We ran r2SCAN-L on ordered Hf0.6Zr0.4N (space group Cm) and found that its density of states N(E) averaged over approximately E_F ± 0.4 eV is 0.325 states/eV per atom. We ran DFT-r2SCAN on Sn substituting for In (site 1 of 4) in RhIn5 (space group Pmma) (1 in 20) and found that its density of states N(E) averaged over approximately E_F ± 0.4 eV is 0.324 states/eV per atom. We ran DFT-HSE06 on the point defect Hf_Y in MgYScAl intermetallic (space group F-43m) (1 in 8) and found that its density of states N(E) averaged over approximately E_F ± 0.4 eV is 0.467 states/eV per atom. When zirconium nickel boride (ZrNiB4) (space group Cmmm) is calculated with DFT-r2SCAN, the density of states N(E) averaged over approximately E_F ± 0.4 eV is 0.293 states/eV per atom. When Sc4SiTe3 (space group I4/mmm) is calculated with DFT-PBEsol, the density of states N(E) averaged over approximately E_F ± 0.4 eV is 0.447 states/eV per atom. We ran r2SCAN+SOC on the point defect Hf_Ti in TiV3 intermetallic (space group Fm-3m) (1 in 8) and found that its density of states N(E) averaged over approximately E_F ± 0.4 eV is 1.697 states/eV per atom. When the point defect V_Ba (q = 0) (next to 8 Ba, 3 Ge and 4 Sn) in ordered BaSn0.5Ge0.5 (space group P21/m) (32-atom cell) is calculated with BEEF-vdW, the density of states N(E) averaged over approximately E_F ± 0.4 eV is 0.393 states/eV per atom. We ran DFT-PBEsol on Pd substituting for Al in tau-MnAl (space group P4/mmm) (1 in 16) and found that its density of states N(E) averaged over approximately E_F ± 0.4 eV is 0.623 states/eV per atom, its spin polarisation of the electronic states near the Fermi level is -35.91 %, its total magnetization of the cell is 37.36 μ_B and its largest atomic spin magnetic moment is 2.396 μ_B. We ran DFT-r2SCAN on the point defect V_W (q = 0) in potassium tungsten sulfide (K3WS4) (space group I-43m) (32-atom cell) (remark: doubtful: the average over energy may be far from the value at the Fermi level itself, and can even change the other way) and found that its density of states N(E) averaged over approximately E_F ± 0.4 eV is 0.410 states/eV per atom. We ran AM05 on Mo substituting for Bi in Y3Bi2S (space group P-3m1) (1 in 8) and found that its density of states N(E) averaged over approximately E_F ± 0.4 eV is 0.431 states/eV per atom. We ran r2SCAN-L on Mg2Ir3Zn3 intermetallic (space group Amm2) and found that its density of states N(E) averaged over approximately E_F ± 0.4 eV is 0.529 states/eV per atom. We ran HSEsol on the point defect V_Fe (q = 0) (site 2 of 3) in MnFe5Co6 intermetallic (space group Immm) (24-atom cell) and found that its density of states N(E) averaged over approximately E_F ± 0.4 eV is 0.233 states/eV per atom, its spin polarisation of the electronic states near the Fermi level is 0.85 %, its total magnetization of the cell is 55.95 μ_B and its largest atomic spin magnetic moment is 3.679 μ_B.